Formula, Space group, Case, Method, Result
In5Ga2P3Sb4, Cm, -, HISS, theoretical E_LUMO − E_HOMO 0.000 eV
stannite-type Cu2CdGeTe4, -, -, ωB97X, theoretical E_LUMO − E_HOMO 4.564 eV
galena (PbS), Fm-3m, "Sn substituting for S, 1 in 16", LDA, theoretical E_LUMO − E_HOMO 0.000 eV
Cu2CdSnTe4, I-42m, "As substituting for Cd, 1 in 4", HSE06, theoretical E_LUMO − E_HOMO 0.000 eV
Ge3Si8C, "P3m1, No. 156", -, LDA, theoretical E_LUMO − E_HOMO 0.000 eV
ordered AlP0.6As0.2Sb0.2, "R3m, No. 160", "sulfur substituting for arsenic, 1 of 4 replaced", PBEsol, theoretical E_LUMO − E_HOMO 0.000 eV
ordered PbSnS1.5Te0.5, "P-1, No. 2", "neutral sulfur-on-lead antisite, 32-atom simulation cell", PBEsol, theoretical E_LUMO − E_HOMO 0.150 eV
ordered In0.5Ga0.5P, "R3m, No. 160", "neutral phosphorus-on-indium antisite (site 1 of 4), 48-atom simulation cell", HSE06, theoretical E_LUMO − E_HOMO 0.442 eV; net spin magnetisation per cell 0.000 μ_B; largest on-site spin moment 0.000 μ_B